compound; symmetry; case; theory; remark; formation energy E_f [eV]
ReTcO6; P4/mmm; neutral Re-on-Tc antisite, 32-atom cell, from the pure elements; GGA-PBEsol; doubtful; -0.57
Al2GaAsSb2; Cm; neutral antisite Ga on the Sb sublattice, 30 atoms per supercell, pure elements as reference; PBE+D3; doubtful: it includes the strain energy of another functional's geometry; 1.76
ordered WS0.5Se1.5; P3m1; neutral antisite Se on the S sublattice, 24 atoms per supercell, pure elements as reference; MACE-MPA-0+D3(BJ) (machine-learned potential); -; 0.42
Hg3Cd3S2Se4; P3m1; neutral S vacancy (next to 4 Cd), 36 atoms per supercell, pure elements as reference; GGA-PBEsol; -; 2.78
BiCdO2Br; P2_1/m; neutral Cd vacancy, 30 atoms per supercell, pure elements as reference; GGA-PBE; doubtful: it includes the strain energy of another functional's geometry; 4.54
cubic GaN; -; neutral H in an interstitial position, 32-atom cell, Ga-rich growth conditions; PET-OMat-S (machine-learned potential); -; 1.46
ordered Si0.5Ge0.5; Cmc2_1; neutral Si vacancy, 32-atom supercell at +2.4% equibiaxial strain parallel to (10-10), Ge-rich growth conditions; GGA-PBE; doubtful: it includes the strain energy of another functional's geometry; 2.52
half-Heusler BiPtLa; -; neutral H in an interstitial position, 24 atoms per supercell, pure elements as reference; rev-vdW-DF2; doubtful: it includes the strain energy of another functional's geometry; 0.73
ordered W0.5Mo0.5B2; P-3m1; neutral B vacancy (site 3 of 4), 48 atoms per supercell, pure elements as reference; GGA-PBEsol; -; 2.83
cubic perovskite MgRbF3; Pm-3m; neutral Mg vacancy, 35 atoms per supercell, pure elements as reference; GGA-PBE; -; 11.81
brunogeierite (GeFe2O4); -; neutral Fe vacancy, 28 atoms per supercell, pure elements as reference; GGA-PBEsol; doubtful; -0.08
ordered Ga0.5Al0.5P; Pm; neutral Ga vacancy (site 3 of 3), 24 atoms per supercell, pure elements as reference; GGA-PBE; doubtful: it includes the strain energy of another functional's geometry; 4.20